Q: What does rVV10 give for a neutral Pt-on-Se antisite defect (Pt_Se) (site 9 of 9) in trigonal VPt4SSe9 in P3m1, trigonal (45-site supercell)?
A: The near-Fermi-level density of states (DOS, window half-width ≈ 0.4 eV) is 0.331 states/eV per atom, the DOS spin polarization near EF is 47.36 %, the M_tot per cell is 3.962 μ_B and the largest atomic spin magnetic moment is 1.453 μ_B.

Q: What does DFT (r2SCAN) give for tetragonal Nb2Ga in I4/mmm, tetragonal?
A: The near-Fermi-level density of states (DOS, window half-width ≈ 0.4 eV) is 0.837 states/eV per atom.

Task: estimate the AM05 result for a neutral P-on-Ni antisite defect (P_Ni) in tetragonal HfNi4P2 in P4_2/mnm, tetragonal (28-site supercell).
Answer: near-Fermi-level density of states (DOS, window half-width ≈ 0.4 eV) 0.588 states/eV per atom

Q: What does mBEEF give for Hf-site Zr (Zr_Hf) in rhombohedral Hf2WCr3 in R-3m, rhombohedral (6.25% Zr-doped)?
A: The near-Fermi-level density of states (DOS, window half-width ≈ 0.4 eV) is 0.702 states/eV per atom.

Q: What does DFT (PBEsol) give for a neutral Ta monovacancy (V_Ta) (site 2 of 3) in monoclinic HfTa5W6 in C2/m, monoclinic (24-site supercell)?
A: The near-Fermi-level density of states (DOS, window half-width ≈ 0.4 eV) is 0.925 states/eV per atom.

Task: estimate the DFT (PBEsol) result for tetragonal Zr2IrPt3Si4 in P-4m2, tetragonal.
Answer: near-Fermi-level density of states (DOS, window half-width ≈ 0.4 eV) 0.230 states/eV per atom

Q: What does optB88-vdW give for orthorhombic Ta2RuRhGaAl in Amm2, orthorhombic?
A: The near-Fermi-level density of states (DOS, window half-width ≈ 0.4 eV) is 0.459 states/eV per atom.

Q: What does HSE12 give for a neutral Y self-interstitial (Y_i) in tetragonal Y4SnBi2 in I-42d, tetragonal (28-site supercell)?
A: The near-Fermi-level density of states (DOS, window half-width ≈ 0.4 eV) is 0.690 states/eV per atom.

Task: estimate the hybrid DFT (HSE06) result for a neutral Ba monovacancy (V_Ba) (site 2 of 2) in trigonal NaBa3Ta2O9 in P-3m1, trigonal (45-site supercell).
Answer: near-Fermi-level density of states (DOS, window half-width ≈ 0.4 eV) 0.546 states/eV per atom

Q: What does hybrid DFT (HSE06) give for Sb-site Sn (Sn_Sb) in tetragonal YGa2Sb in P4/mmm, tetragonal (1 in every 8 substituted)?
A: The near-Fermi-level density of states (DOS, window half-width ≈ 0.4 eV) is 0.322 states/eV per atom.

Task: estimate the DFT (PBEsol) result for a neutral Ag-on-Si antisite in SrAgSi in P63/mmc (24-atom cell).
Answer: near-Fermi-level density of states (DOS, window half-width ≈ 0.4 eV) 0.589 states/eV per atom

Q: What does DFT (r2SCAN) give for a neutral Ti interstitial in Ti5Pd in P4/mmm (24-atom cell)?
A: The near-Fermi-level density of states (DOS, window half-width ≈ 0.4 eV) is 1.037 states/eV per atom.